DFT results

When the InS₂Ta(0001) surface (P6̄m2) is calculated with PBEsol, the work function φ is 3.58 eV.
We ran r2SCAN+rVV10 on the S₂Sc₃Se(103) surface (Immm) and found that its work function φ is 2.92 eV.
When the Co₂Ge(010) surface (Pnma) (treated as non-magnetic) is calculated with r2SCAN, the work function φ is 4.80 eV.
When the Ca₅Ni₂Sb(001) surface (I4/mcm) (treated as non-magnetic) is calculated with PBEsol, the work function φ is 3.80 eV.